the reaction HCOOH* → HCOO* + H* on Ru(0001) precovered with 1.9 (Cp) per nm², 1.59 nm² cell | rev-vdW-DF2 (remark: this method missed its lab check on clean surfaces' barriers) | activation energy (Ea) relative to the adsorbed reactant state: 0.12 eV | reverse reaction barrier with respect to separately adsorbed products: 1.50 eV
bare β-Si3N4(10-10), surface N atom (bonded to 4 Si; 1.9 Å below the adsorbate-free surface's top heavy atom; one of 2 alike) beside reacted InMe3 (split into CH3In (on N) and 2 × CH3 (on Si)), coverage 0.76 per nm² | r²SCAN ΔSCF on r²SCAN+rVV10 geometries (remark: its lab check passed, but had no case like this; other products may be lower) | BE(N 1s) relative to E_vac of the surface prior to adsorption (single-line experimental calibration): 403.88 eV | binding energy offset of the nitrogen 1s photoemission peak from the substrate's own peak: 0.37 eV | initial-state contribution to the N 1s core-level shift relative to the substrate peak: 0.81 eV | N 1s final-state shift vs. the substrate line: -0.44 eV
α-cristobalite SiO2(101) with 4.9 single silanols per nm², etch step (*NH)SiF3 + H2O(g) → *NH2 + SiF3(OH)(g) (H2O breaking the last Si-N back bond), 1.63 nm² cell | HSE06-D3(BJ)//r²SCAN+rVV10 (remark: not checked against measurements; the reference surface relaxed to a lower form) | ΔE_ads prior to reaction (< 0 when bound): -0.67 eV | ΔE (separated reactants → separated products): 0.05 eV | reaction energy ΔE at the most favourable site found (isolated reactants to isolated products): -0.12 eV | ΔE_rxn from isolated reactants to adsorbed products (before desorption): -0.97 eV
dissociation of adsorbed CHCHO into adsorbed CHCO and H on Rh(100) | harmonic transition-state theory on RPBE//rev-vdW-DF2 | 200 °C forward rate constant, log10(k/s⁻¹): 8.5 | 300 °C forward rate constant, log10(k/s⁻¹): 9.3 | 400 °C forward rate constant, log10(k/s⁻¹): 9.9 | log₁₀(k_−1/s⁻¹), reverse step, per site with θ = 1 for each reacting adsorbate, T = 300 °C: 4.4
pristine Au(111), ordered monolayer of the carboxylic acid C13H10O2 (R-COOH → RCOO* + ½ H2, R = biphenyl-4-yl), 4.58 × 10¹⁴ molecules/cm², 2 per cell | BEEF-vdW on rev-vdW-DF2 geometries (remark: not checked against measurements; without the herringbone reconstruction) | reaction energy per molecule relative to the uncoated surface and gas-phase molecules (negative = favorable): 0.02 eV | work function of the surface without the monolayer: 5.37 eV
GaAs (gallium(III) arsenide), (Cu_Ga–H_i) defect complex, total magnetization (μB): 1 for q = 0, 0 for q = -1 | DD-r²SCAN (remark: from an extrapolated curve; such barriers missed their lab check, and real ones can be far lower) | classical hole capture barrier at charge -1 from the configuration coordinate diagram: 0.17 eV
wurtzite ZnO (P63mc), Ru on Zn's site, charge 0, spin 2, about Cs symmetry, nucleus: Zn with 4 O at 1.96 to 1.97 Å, 3.15 Å from the atom with the most spin, mean of 2 alike | DD-PBE0 on HSE06 geometries (remark: the isotropic part lacks core polarization) | isotropic hyperfine coupling constant of ⁶⁷Zn: -0.94 MHz | Zn-67 anisotropic HFCC A_dip (A∥ = A_iso + 2A_dip): -0.23 MHz
Sc(Me-amd)Cp2 adsorbed on Al/Sc-terminated Al3Sc(111) precovered with 2.0 Me-amd per nm², 2.03 nm² cell, Me-amd: N,N'-dimethylacetamidinate | rev-vdW-DF2 (remark: this method missed its lab check on clean surfaces) | Ead (negative = bound): -0.84 eV